DFT results

Crystal	Symmetry	Case	Method	Remark	Isotropic ¹⁹F hyperfine coupling a [MHz]	Axial ¹⁹F hyperfine coupling b (A∥ = a + 2b) [MHz]
monoclinic HfO2	P2_1/c, monoclinic	fluorine substituting for oxygen adjacent to yttrium substituting for hafnium, charge +1, spin 1/2, on the O site with 3 Hf at a mean 2.08 Å, about C1 symmetry, nucleus: F with 2 Hf at 2.11 to 2.26 Å and 1 Y at 2.23 Å, part of the defect, 2.82 Å from the atom with the most spin	PBEsol on HSE06 geometries	in a test radical the isotropic part was over 25% off the all-electron value	1.31	4.78
4H-SiC	P6_3mc, hexagonal	gallium substituting for silicon adjacent to a fluorine interstitial, 4H polytype, charge -1, spin 1/2, on the hexagonal site of Si, about C1 symmetry, nucleus: F with 2 Si at 1.79 to 1.97 Å and 1 Ga at 1.95 Å, part of the defect, 2.25 Å from the atom with the most spin	PBEsol on HSE06 geometries	this charge is never the stable one; in a test radical the isotropic part was over 25% off the all-electron value	137	106
theta-Al2O3	-	fluorine substituting for oxygen adjacent to fluorine substituting for oxygen, charge -1, spin 1/2, on the O site with 3 Al at a mean 1.83 Å and the O site with 3 Al at a mean 1.79 Å, about C1 symmetry, nucleus: F with 2 Al at 1.81 to 1.82 Å, part of the defect, 3.0 Å from the atom with the most spin	PBEsol on HSE06 geometries	in a test radical the isotropic part was over 25% off the all-electron value	31.7	5.91